Computed values

Crystal & Space group & System & Theory & Remark & Result \\
\hline
saturated GaN(10-10) with one Ga–NH$_2$ bond per topmost Ga and one N–H bond per topmost N & - & band of the wag of NH2 bonded to Ga (4 modes per cell) at the reacting site before the step N-H* + HfCl4 → N-HfCl3* + HCl, 1.0 nm² cell & r²SCAN+rVV10 & - & intensity-weighted average harmonic wavenumber 698 cm^-1; harmonic vibrational frequency upon H-to-D isotopic substitution 518 cm^-1 \\
hydroxylated α-cristobalite SiO$_2$(101) (single silanols, 4.9 OH/nm²) & - & band of the Si-O stretch of O bonded to Hf and Si (mixed with the Hf-O stretch of O bonded to Hf and Si; one mode per cell) at the reacting site before the step Hf-O-H* + Hf(NMe2)4 → Hf-O-Hf(NMe2)3* + HNMe2 (earlier: HfCl4 binds at O-H and loses Cl as HCl, then H2O replaces the grafted group's Cl with OH, releasing HCl (three times)), 1.6 nm² cell & PBEsol & such values missed their lab check in r2SCAN+rVV10 & band position (harmonic approximation) 1036 cm^-1 \\
H–Ge(111) (one Ge–H bond per surface Ge) & - & band of the Ge-Si stretch of Si bonded to three C and Ge (mixed with the skeletal bend at Si bonded to three C and Ge; one mode per cell) at the reacting site after the step Ge-H* + SiMe3(NMe2) → Ge-SiMe3* + HNMe2, 1.2 nm² cell & PBEsol & the product may have lower forms & band position (harmonic approximation) 318 cm^-1 \\
bare Al(111) & - & band of the Al-Cl stretch of Cl bonded to Al (one mode per cell) at the reacting site after the step MoCl5 → MoCl4* + Cl*, 1.1 nm² cell & rev-vdW-DF2 & such values missed their lab check in r2SCAN+rVV10; the product may have lower forms & band position (harmonic approximation) 426 cm^-1 \\
4H-SiC & P6$_3$mc & B–Mg complex (B$_\text{Si}$–Mg$_\text{Si}$), 4H polytype, charge -1, C1 symmetry, local vibrational mode: the highest of 3, mostly of atoms other than the defect's B, in a phonon gap & r²SCAN & its lab check passed, but had no case like this; the ground state's spin is unsure & harmonic wavenumber ν̃ 706 cm^-1; harmonic local-mode frequency with boron-10 substituted for the defect's boron-11 atom 709 cm^-1; harmonic LVM frequency ω with ¹³C instead of ¹²C at one C neighbor 1.76 Å from the defect B atom 697 cm^-1 \\
2H-WS2 & P63/mmc & C on S's site next to a vacancy of W, 2H polytype, at the measured lattice, charge -2, C1 symmetry, local vibrational mode: the 2nd highest of 4 & RPBE & - & harmonic wavenumber ν̃ 731 cm^-1 \\
pristine Mo(110) & - & band of the bend of SiH bonded to four Mo (the lower in wavenumber of 2 such; one mode per cell) at the reacting site after the step SiH2Cl* → SiH2* + Cl* (earlier: SiH2Cl2 dissociates at its bond to Cl), 1.1 nm² cell & rev-vdW-DF2 & such values missed their lab check in r2SCAN+rVV10; the product may have lower forms & band position (harmonic approximation) 435 cm^-1 \\
bare Ru(0001) & - & band of the symmetric C-H stretch of CH2 bonded to O and Ru (one mode per cell) at the reacting site after the step OMe* → H2C=O* + H* (earlier: OMe is adsorbed alone), 1.0 nm² cell & rev-vdW-DF2 & such values missed their lab check in r2SCAN+rVV10; the product may have lower forms & band position (harmonic approximation) 2888 cm^-1 \\
OH-covered monoclinic HfO$_2$(-111) (2.3 terminal OH nm⁻², 2.3 bridging OH nm⁻²) & - & band of the bend of CH bonded to two C and Hf (mixed with the C-C stretch of CH bonded to two C and Hf; the highest in wavenumber of 6 such; 4 modes per cell) at the reacting site after the step O-H* + HfCp2Cl2 → O-Hf(C5H5)2Cl* + HCl, 1.3 nm² cell & PBEsol & such values missed their lab check in r2SCAN+rVV10; the product may have lower forms & intensity-weighted average harmonic wavenumber 1432 cm^-1 \\
β-phase Si$_3$N$_4$ (0001) surface with areal densities of 6.0 NH$_2$/nm² and 6.0 NH/nm² & - & band of the symmetric C-H stretch of CH3 bonded to C (one mode per cell) at the reacting site after the step N-H* + Ru(EtCp)(dmpd) → N-Ru(EtCp)* + Hdmpd (dmpd = 2,4-dimethylpentadienyl), 1.5 nm² cell & rev-vdW-DF2 & such values missed their lab check in r2SCAN+rVV10; the product may have lower forms & band position (harmonic approximation) 2934 cm^-1 \\
amorphous InGaZnO4 with 6.9 OH per nm² & - & band of the O-H stretch of weakly hydrogen-bonded OH bonded to two Zn (one mode per cell) at the reacting site after the step O-H* + O-MoO2Cl* → (O)2MoO2* + HCl (earlier: MoO2Cl2 binds at O-H and loses Cl as HCl), 1.2 nm² cell & rev-vdW-DF2 & such values missed their lab check in r2SCAN+rVV10; one small patch, and a learned potential made the glass; the product may have lower forms & band position (harmonic approximation) 3628 cm^-1 \\
clean, 2×1-reconstructed (001) face of silicon & - & band of the Ge-H stretch of GeH bonded to three Si (one mode per cell) at the reacting site after the step H2O(g) → OH* + H* (at neighbouring atoms of two dimers in one row (bare Ge and bare Ge)), 2.4 nm² cell & r²SCAN+rVV10 & the product may have lower forms & band position (harmonic approximation) 2100 cm^-1; Morse-estimated fundamental ν$_{01}$ 2021 cm^-1; harmonic vibrational frequency upon H-to-D isotopic substitution 1495 cm^-1 \\
AlN (aluminum nitride) & - & Y–N complex (Y$_\text{Al}$–N$_\text{i}$), charge +3, C1 symmetry, local vibrational mode: the 2nd highest of 2 & RPBE at r²SCAN's lattice & the structure may be metastable in r2SCAN & harmonic wavenumber ν̃ 942 cm^-1 \\
C & Fd-3m & Al on C's site next to B on C's site, charge +1, nearly C3v symmetry, local vibrational mode: the 2nd highest of 2 & r²SCAN & - & harmonic wavenumber ν̃ 1363 cm^-1; harmonic local-mode frequency with boron-10 substituted for the defect's boron-11 atom 1384 cm^-1 \\
A-La$_2$O$_3$ & - & Al–Hf complex (Al$_\text{La}$–Hf$_\text{La}$), charge +1, C1 but nearly Cs symmetry, local vibrational mode: the highest of 5, mainly a stretch of O-Al & r²SCAN & its lab check passed, but had no case like this & harmonic wavenumber ν̃ 702 cm^-1; harmonic wavenumber after ¹⁶O → ¹⁸O isotopic substitution of one oxygen atom 1.81 Å from the defect's aluminum 675 cm^-1 \\
InP (indium phosphide) & - & C–Si complex (C$_\text{P}$–Si$_\text{In}$), charge 0, C3v symmetry, local vibrational mode: the highest of 6 found about its light atoms, shared by the defect's Si and C & RPBE at r²SCAN's lattice & further local modes may be missing & ω$_{harm}$ (64-site cell, 1 k-point) 663 cm^-1 \\
GaP (gallium phosphide) & - & substitutional Be on the Ga site (Be$_\text{Ga}$), charge -1, Td symmetry, local vibrational mode: the 3rd highest of 3, mostly of atoms other than the defect's Be, 3-fold degenerate, in a phonon gap & RPBE at r²SCAN's lattice & its lab check passed, but had no case like this & ω$_{harm}$ (64-site cell, 1 k-point) 284 cm^-1 \\
bare Cu(100) & - & band of the symmetric C-H stretch of CH3 bonded to N (2 modes per cell) at the reacting site after the step SiMe3(NMe2) → SiMe3* + NMe2*, 1.0 nm² cell & rev-vdW-DF2 & such values missed their lab check in r2SCAN+rVV10; the product may have lower forms & intensity-weighted average harmonic wavenumber 2824 cm^-1 \\
surface-hydroxylated α-Al$_2$O$_3$(0001) with bridge-bonded OH at an areal density of 15.3 nm⁻² & - & band of the O-H stretch of hydrogen-bonded OH bonded to two Al (2 modes per cell) at the reacting site before the step O-H* + (O)2MoF4* → (O)3MoF3* + HF (earlier: MoF6 binds at O-H and loses F as HF, then the grafted group loses F as HF to another O-H), 1.4 nm² cell & r²SCAN+rVV10 & such values missed their lab check in r2SCAN+rVV10 & intensity-weighted average harmonic wavenumber 3652 cm^-1; harmonic vibrational frequency upon H-to-D isotopic substitution 2660 cm^-1 \\
α-quartz GeO$_2$ & P3$_1$21 & substitutional Si on the Ge site (Si$_\text{Ge}$), charge 0, C2 symmetry, local vibrational mode: the 6th highest of 10, in a phonon gap & r²SCAN & its lab check passed, but had no case like this & harmonic wavenumber ν̃ 661 cm^-1; harmonic frequency with the defect's ²⁸Si replaced by ³⁰Si 654 cm^-1 \\
bixbyite In2O3 & Ia-3 & Na on In's site, charge 0, C2 symmetry, local vibrational mode: the only one, mainly a stretch of O-O & RPBE at r²SCAN's lattice & its lab check passed, but had no case like this & harmonic wavenumber ν̃ 778 cm^-1 \\